Computed values

Within r²SCAN+rVV10, the (101̄1) surface of Cs₃Nb₂Cl₉ (P6₃/mmc) (outermost layer Cl, subsurface Cs) is found to have an occupied surface-state energy referenced to the valence band top of 0.28 eV, a depth of empty surface states below the conduction band minimum of 0.23 eV and a mean tensile surface stress (τ11 + τ22)/2 of 0.0 N/m.
The (101̄) surface of Nb₁₅MoO₄₀F (C2) (outermost layer O, subsurface Nb (out of NbO), O, O (out of NbO), Nb (out of NbO), O, O (out of NbO), O, Nb (out of NbO), O, O (out of NbO), O and Nb) was studied in r²SCAN, where its occupied surface-state energy referenced to the valence band top equals 0.78 eV and its mean tensile surface stress (τ11 + τ22)/2 equals 2.1 N/m.
The (011) surface of Ir₃Si₅ (P2₁/c) (outermost layer Si, subsurface a half-occupied layer of Si, a half-occupied layer of Ir₄Si₂, Ir, a half-occupied layer of Si, Si, Si and IrSi) was studied in r²SCAN, where its occupied surface-state energy referenced to the valence band top equals 0.17 eV, its depth of empty surface states below the conduction band minimum equals 0.79 eV and its mean tensile surface stress (τ11 + τ22)/2 equals 0.5 N/m.
Within r²SCAN+rVV10, the (011) surface of SrYAgSe3 (Cmcm) (ending in Ag over Se) is found to have an occupied surface-state energy referenced to the valence band top of 0.36 eV and a mean tensile surface stress (τ11 + τ22)/2 of 0.9 N/m.